When monoclinic Na2VF5 (No. 15) is calculated with r2SCAN+U, the magnetic moment is 0.00 μB per atom. When monoclinic NaRhCl4 (No. 15) is calculated with r2SCAN+rVV10, the distance to the next valence band is 0.00 eV. When monoclinic Sr2CeCu2Se5 (No. 12) is calculated with r2SCAN shifted to the HSE06 gap, the refractive index at long wavelengths is 2.83, the electronic permittivity is 7.99, the refractive index at 589 nm is 2.76, the birefringence at long wavelengths is 0.433, the birefringence at 589 nm is 0.227 and the onset of direct absorption at 1 per μm is 1.29 eV. We ran r²SCAN on tetragonal BaPdCu5P2 (No. 123) and found that its mean Bader basin volume (Ba) is 26.2 Å³, its mean Bader basin volume (Pd) is 17.4 Å³, its mean Bader basin volume (Cu) is 12.4 Å³ and its mean Bader basin volume (P) is 21.9 Å³. When orthorhombic Y2RuRhGe2 (No. 26) is calculated with r²SCAN, the states at the Fermi level per eV per atom of its element (Y 4d) is 0.48, the states at the Fermi level per eV per atom of its element (Ru 4d) is 0.57, the states at the Fermi level per eV per atom of its element (Rh 4d) is 0.34, the states at the Fermi level per eV per atom of its element (Ge 4s) is 0.029 and the states at the Fermi level per eV per atom of its element (Ge 4p) is 0.33. When BaYAgO3 (P21/m) is calculated with r²SCAN, the electron density of states mass is 0.81 m_e, the effective density of conduction states at 300 K is 1.8e+19 per cm³, the distance to the next conduction band is 0.70 eV, the hole mass is 3.1 m_e, the hole density of states mass is 8.6 m_e and the effective density of valence states at 300 K is 6.3e+20 per cm³. When MoC3OS2Cl7 (Pc) is calculated with r2SCAN+U+rVV10, the electrons per atom (filled shells, S 3p) is 3.5, the band centre from the valence band top (filled shells, S 3p) is -4.08 eV, the electrons per atom (filled shells, Cl 3p) is 5.2 and the band centre from the valence band top (filled shells, Cl 3p) is -2.40 eV. We ran r²SCAN on orthorhombic AgInGa (No. 47) and found that its unscreened plasma energy of free electrons is 6.66 eV, its least unscreened plasma energy over polarisations is 6.25 eV, its lowest plasmon is 12.08 eV, its plasmonic quality −ε1/ε2 at 633 nm is 0.58, its sunlight absorbed by an opaque piece is 24 % and its daylight through a 10 nm film is 14 %.